Simulation summary

scalar-relativistic r²SCAN run on isolated neutral Sc–Re atom pair, lowest-lying state found, unrestricted orbitals finished: expectation value of S² (1.3 Å apart) = 0.00, expectation value of S² (1.4 Å apart) = 0.00, expectation value of S² (1.5 Å apart) = 0.00, expectation value of S² (1.6 Å apart) = 2.01, expectation value of S² (1.8 Å apart) = 2.03, expectation value of S² (2 Å apart) = 2.23
collision-limit rate theory on PW6B95-D3(BJ)//ωB97X-D3(BJ) run on gas-phase oxidative addition of SiH2Cl2 to Ni(CO)3 to form NiH(SiHCl2)(CO)3 (remark: the same calculation in ωB97M-V missed its lab check on rates; no saddle was found, and the real rate may be far lower; may be far slower at low pressure; the bond is only partly broken in the product) finished: log10 of an upper bound on the rate constant in cm³ molecule⁻¹ s⁻¹ (100 °C, high-pressure limit) = -12.2, log10 of an upper bound on the rate constant in cm³ molecule⁻¹ s⁻¹ (200 °C, high-pressure limit) = -12.6, log10 of an upper bound on the rate constant in cm³ molecule⁻¹ s⁻¹ (300 °C, high-pressure limit) = -12.8, log10 of an upper bound on the rate constant in cm³ molecule⁻¹ s⁻¹ (400 °C, high-pressure limit) = -13.0
HSE06 ΔSCF on r²SCAN+rVV10 geometries run on (101) face of alpha-cristobalite (SiO2) bearing 4.9 NH2 groups per square nanometer, surface N atom (bonded to H and Si, and to Si of the adsorbate; level with the adsorbate-free surface's top heavy atom) beside the adsorbed product of the step N-H* + SiMe3(NMe2) → N-SiMe3* + HNMe2, surface concentration Γ = 0.61 nm⁻² (remark: its lab check passed, but had no case like this; one of several forms of this termination; the surface is metastable, as it has a lower form; the product may have lower forms) finished: core-level N 1s binding energy (from the vacuum level of the adsorbate-free surface, calibrated to one measured line) = 402.10 eV
PW6B95-D3(BJ)//ωB97X-D3(BJ) run on reactant complex of the gas-phase ligand exchange Ir(acac)(CO)2 + AlI3 → IrI(CO)2 + Al(acac)I2, singlet; acac: acetylacetonate (remark: not checked against measurements) finished: enthalpy at 298 K relative to the separated reactants = -93.9 kJ/mol
B2GP-PLYP-D3(BJ)//ωB97X-D3(BJ) run on gas-phase ion-pair formation e⁻ + CuCl(NMe3) → CuCl⁻ + NMe3⁺ + e⁻ (remark: not checked against measurements) finished: thermochemical threshold energy at 0 K = 8.40 eV
HSE06 on r²SCAN+rVV10 geometries run on P21/c-phase HfO2 doped with tin (3.12% of cations) and containing uncompensated oxygen vacancies (1.56% of oxygen sites), zero stress, one Hf31SnO63 special quasirandom structure (SQS) (remark: not checked against measurements) finished: energy relative to the polar Pca21 phase = -54.1 meV per formula unit
optB88-vdW//rev-vdW-DF2 run on TiH(NH2)F* dissociation to TiH(NH2)* + F* on the TiN(100) surface exposing both N and Ti (remark: this method puts whole depositions too far uphill) finished: reaction energy (each species adsorbed separately) = 1.00 eV
harmonic transition-state theory on optB88-vdW//rev-vdW-DF2 run on reaction CHCHC* → CHC* + CH* on Al-terminated γ-TiAl(110) (remark: the same calculation in rev-vdW-DF2 missed its lab check on barriers) finished: log10 of the forward rate constant in s⁻¹ (200 °C) = 8.6, log10 of the forward rate constant in s⁻¹ (300 °C) = 9.4, log10 of the forward rate constant in s⁻¹ (400 °C) = 9.9, log10 of the backward rate constant in s⁻¹ (300 °C, per site at unit coverages) = 4.2
HSE06 on r²SCAN geometries run on amorphous InGaZnO4 (cooled at 3 K/ps), In atom (bonded to 5 O at 2.05 to 2.33 Å), defect-free, quenched sample 2 (remark: such values missed their lab check, which had only other elements; a learned potential made the glass) finished: quadrupole coupling C_Q of ¹¹⁵In = -191 MHz
ωB97M-V//r²SCAN+rVV10 run on zinc-blende ZnS(110), with one H2S for each top Zn, a third of them split into SH and H, reaction S-H* + SiMe3(NMe2) → S-SiMe3* + HNMe2 (first ligand exchange), A = 1.22 nm² per surface cell (remark: r2SCAN+rVV10 missed its lab check on barriers; a barrierless path may exist; a higher saddle may lie on the way; a lower path may exist; the reference surface relaxed to a lower form; the saddle covers only a later part of the step) finished: activation barrier (from the start of the path) = 2.95 eV, transition-state energy (relative to the separated reactants) = 1.94 eV, reverse barrier (from the adsorbed products) = 1.12 eV, overall barrier (largest rise from any state to a later one, desorption included) = 2.95 eV
r²SCAN + transition-state theory with r²SCAN vibrations run on the Si vacancy on Lu-terminated CrB-type LuSi(010), ideal cut, lowest-energy termination (remark: this method missed its lab check on pure metals' adatoms; uses lower magnetic states in which it wasn't relaxed; this ideal face wouldn't be stable in equilibrium) finished: log10 of the defect's own diffusion coefficient in cm²/s at 300 °C (along [001]) = -24.0, log10 of the surface mass-transport diffusivity δD in cm³/s at 100 °C (along [001], stoichiometric crystal) = -65.0, log10 of the surface mass-transport diffusivity δD in cm³/s at 300 °C (along [001], stoichiometric crystal) = -44.9, log10 of the surface mass-transport diffusivity δD in cm³/s at 400 °C (along [001], stoichiometric crystal) = -39.3
DFT (r2SCAN) run on Ru replacing Si at the (131) twin boundary in C54-phase TiSi2, occupying the Si site 1.0 Å away from the GB plane, solute areal density 1/(0.73 nm²), shortest axis a, longest axis c (remark: not checked against measurements) finished: segregation energy from a substitutional site in bulk TiSi2 (negative if bound) = -0.97 eV
B2GP-PLYP-D3(BJ)//ωB97X-D3(BJ) run on gas-phase dissociative electron attachment e⁻ + Ta(tBu)F4 → Ta(tBu)F3⁻ + F (remark: not checked against measurements) finished: thermochemical threshold energy at 0 K = 5.02 eV
RPBE//r²SCAN+rVV10 run on (0001) surface of β-Si3N4 covered with 6.0 F/nm² and 6.0 NH/nm², etch step (*N)SiF3 + *Si-F → *N-*Si + SiF4(g), where the two that stay were already bonded before the step (SiF4 leaving, with a neighbour's F; once the site has reacted with 2 HF), surface area of 1.50 nm² per cell (remark: r2SCAN+rVV10 missed its lab check on desorption) finished: reaction energy (to the separated products) = 1.84 eV
r²SCAN+rVV10 run on Si0.5Ge0.5(100)(2×1) with two F per dimer (one on each atom), etch step (*Si)2SiF2 + HF(g) → (*Si)SiF3 + *SiH (HF breaking the Si-Si back bond; once the site has reacted with 1 F2), scission of the 2.34 Å bond at the Si center initially coordinated by F (1.59 Å), F (1.59 Å), Si (2.33 Å) and Si (2.34 Å), 1.22 nm² cell (remark: its k-points omit Γ, so the gap may be too wide; one random arrangement of the alloy) finished: highest occupied level of the slab (before the step, relative to vacuum) = -7.05 eV, lowest unoccupied level of the slab (before the step, relative to vacuum) = -5.56 eV
binary-encounter-Bethe (BEB) theory on Hartree-Fock orbitals with an ωB97M-V threshold run on gaseous GeMe3(CH2Ph), name: (benzyl)trimethylgermane (remark: not checked against measurements) finished: total electron-impact ionization cross section at 70 eV = 27.2 Å², total electron-impact ionization cross section at 100 eV = 26.3 Å², total electron-impact ionization cross section at 200 eV = 20.6 Å², total electron-impact ionization cross section at 500 eV = 11.9 Å², total electron-impact ionization cross section at 1000 eV = 7.20 Å²
r²SCAN+rVV10 run on hydroxylated bixbyite In2O3(111) surface with a bridging OH density of 3.4 nm⁻², reaction O-H* + In(acac)3 → O-In(acac)2* + Hacac (first ligand exchange), A = 1.78 nm² per surface cell (remark: crowded by its periodic images) finished: H-O distance at the transition state (a bond that the reaction forms) = 0.99 Å, In-O distance at the transition state (a bond that the reaction forms) = 2.00 Å, O-H distance at the transition state (a bond that the reaction breaks) = 2.13 Å, In-O distance at the transition state (a bond that the reaction breaks, shorter of two) = 2.44 Å, In-O distance at the transition state (a bond that the reaction breaks, longer of two) = 3.66 Å, lower bound on the transition state's imaginary frequency = 58 cm-1
PBEsol + Landauer transport run on the Σ43 (335)[1-10] symmetric tilt grain boundary in rock-salt TiC (remark: the same calculation in r2SCAN missed its lab check on pure metals' clean boundaries) finished: specific resistance = 17.6 fΩ m², mean electron reflection probability = 85.2 %, Landauer conductance per area = 0.04841 ×10¹⁵ S/m²
scalar-relativistic Hartree-Fock run on an isolated pair of neutral Bi atoms, lowest electronic state found, relative to the separate atoms (remark: not checked against measurements; lacks spin-orbit coupling, which matters here) finished: interaction energy (2 Å apart) = 7.841 eV, interaction energy (2.2 Å apart) = 3.124 eV, interaction energy (2.4 Å apart) = 0.981 eV, interaction energy (2.6 Å apart) = 0.065 eV
hybrid DFT (HSE06) run on diamond (C), H interstitial, charge state 0, total spin 1/2, approximate point group D3d (-3m) finished: net spin on all the C atoms = 0.89 electrons, net spin on all the H atoms = 0.11 electrons
DFT (PBEsol) run on Si(100)-(2×1), with one NH2 and one H on each dimer, and every NH2 on the same side of the row, band of the symmetric C-H stretch of CH3 bonded to Si (3 modes per cell) at the reacting site after the step N-H* + SiMe3(NMe2) → N-SiMe3* + HNMe2, 1.2 nm² cell (remark: not checked against measurements; the product may have lower forms) finished: infrared intensity (per cell, field normal to the surface) = 2.0 km/mol
LAK ΔSCF on r²SCAN geometries run on orthorhombic Hf0.5Zr0.5O2 sandwiched between two TiN(111) electrodes with 5.6 extra O/nm², N atom (bonded to 5 Ti at 2.00 to 2.15 Å; 2.1 Å from the defect's centre; 1.1 Å into the electrode from the electrode's outer plane that the polarization points towards) (the lower in binding energy of 2 such) at a Ti vacancy (in the electrode's outer plane that the polarization points towards) in a stack (remark: atoms' shifts narrowly missed their lab check; one small model of the interface; the oxide has a head-to-head domain wall) finished: core-level N 1s binding-energy shift (relative to the same atom without the defect) = -0.69 eV
scalar-relativistic MP2 run on an isolated pair of neutral Sr and Rh atoms, lowest electronic state found, classical scattering by the repulsive part of the potential, by centre-of-mass energy (remark: not checked against measurements; less sure, as one determinant describes the pair poorly; far from CCSD(T), as second order isn't enough) finished: momentum-transfer cross section (at 100 eV) = 4.51 Å², momentum-transfer cross section (at 300 eV) = 3.01 Å², momentum-transfer cross section (at 1000 eV) = 1.73 Å², momentum-transfer cross section (at 3000 eV) = 0.901 Å²
RPBE//r²SCAN+rVV10 run on GaN(0001):H, reaction Al(CH3)3(g) + H* → Al(CH3)2* + CH4(g) (exchange with a surface group; the molecule's C atom bonds to the surface group's H atom, and the rest of the molecule stays on the surface) at a surface Ga atom, H coverage of 3/4 monolayer, surface supercell of 1.05 nm² (remark: not checked against measurements; other bonds change too) finished: reaction energy (from the separated reactants to the separated products) = -0.92 eV, reaction energy (from the separated reactants to the adsorbed products, before desorption) = -0.85 eV, desorption energy of the gaseous product = -0.08 eV